Computed values

Crystal  Symmetry  Functional  Result
monoclinic NaRuF5  C2/c  r2SCAN meta-GGA  energy above the hull (EAH) 5 meV/atom; cohesive energy per atom 4.00 eV/atom; theoretical density 3.54 g/cc
monoclinic Ge3AsP2  C2/m  r2SCAN+rVV10 shifted to the HSE06 gap  calculated blueshift of the absorption onset from the bandgap 0.46 eV; direct optical absorption onset E_onset at 10 μm⁻¹ 2.39 eV; optical absorption coefficient for vertical transitions at a wavelength of 589 nm 7.5 per μm; ideal solar cell efficiency for a 0.5 μm thick absorber with direct absorption only 22.0 %